r2SCAN meta-GGA predicts that monoclinic ordered Hf0.25Ti0.75O2 [C2/m] has a hole effective mass m_h* harmonically averaged over directions of 2.327 m0. PBEsol+DMFT predicts that orthorhombic indium vanadate has a largest local d moment surviving at long times in the paramagnet of 0.028 μ_B and a largest instantaneous d-shell magnetic moment of 1.476 μ_B. PET-OMat-S (machine-learned potential) predicts that Ce3Pt4Ge2Si2 [Immm] has an E_f of -1.05 eV atom⁻¹. HSE06 hybrid DFT predicts that orthorhombic CdCu2O3 [Pmmn] (lattice fixed to that of SrCu2O3) has an electronic density of states near the Fermi level (within about 0.4 eV) of 0.221 states/eV per atom. HSE12 gives triclinic ordered HfTe0.25Se0.75 [P1] (remark: doubtful: it includes the strain energy of another functional's geometry) an energy relative to the ordered C2 structure of -7.377 meV atom⁻¹. revTPSS predicts that cubic Fe6Ga2N [Fm-3m] has a magnetic moment of 1.28 μ_B/atom. PET-OMat-S (machine-learned potential) predicts that rhombohedral BaCu2Ir [R-3m] has a lowest ω_opt(Γ) (< 0 if imaginary) of 43.88 cm⁻¹. r2SCAN+D3(BJ) gives orthorhombic MoNbS4 [Pmmn] an incompressibility of 57 GPa. HSE06 hybrid DFT predicts that monoclinic BiCa2NbO6 [C2/m] has a theoretical VBM–CBM gap of 2.92 eV. EAM (force field) predicts that tetragonal AlMoW6 [P4/mmm] has a modulus of rigidity (Hill average) of 119.7 GPa, a VRH-averaged elastic modulus E of 309.9 GPa, a C11 of 415.4 GPa, a C12 of 166.7 GPa, a C13 of 174.0 GPa and a C33 of 399.3 GPa. DFT (PBEsol) gives GdCdAsO [P4/nmm] a mass density of 8.015 g/cc, a ⟨d_NN⟩ of 2.522 Å, an a of 4.080 Å, a unit cell dimension c of 8.975 Å and a mean bond length between the Cd site and its 8 nearest neighbours of 2.816 Å. r2SCAN meta-GGA gives orthorhombic PdSn4 [Ccce] (uniaxial strain ∥ [100]: +1%) a longest center-to-vertex distance in the Pd coordination polyhedron of 2.817 Å and an average strain perpendicular to the loading direction of -0.298 %.